Simulation summary

monoclinic MoSeCl3 (C2/c, monoclinic) by r2SCAN+U+rVV10 (remark: without LO-TO splitting) => highest-frequency Γ mode without LO–TO splitting 357 cm^-1
rhombohedral YCr(BO3)2 (R-3, rhombohedral) by r2SCAN+U (remark: without LO-TO splitting) => highest-frequency Γ mode without LO–TO splitting 1253 cm^-1